DFT results

crystal; space group; functional; result
rhombohedral NiPtO2; R-3m, No. 166; r2SCAN; "maximum magnetic moment on an individual atom 1.11 μB; net magnetization 0.28 T; abs((N_↑ − N_↓)/(N_↑ + N_↓)) at E_F 79 %; lowest energy among non-FM spin configurations, referenced to FM 25 meV per magnetic atom"
orthorhombic SrIBr; Pnma, No. 62; r²SCAN+rVV10; "shear modulus μ 15 GPa; E 40 GPa"